CoAsS (cobalt sulfarsenide) (space group #198)
functional: GW (G0W0@PBE)
calculated VBM–CBM gap: 1.4 eV
lab value: CoAsS (cobaltite, Pca21): band gap = 0.6 eV (298 K)

Ni₅Co (space group #189), +2% equibiaxial strain in (0001), other strain components zero
functional: PBEsol+DMFT
maximum long-time d-shell magnetic moment in the paramagnetic phase: 1.340 μ_B
max. instantaneous d moment: 1.785 μ_B
quasiparticle mass enhancement 1/Z: 2.604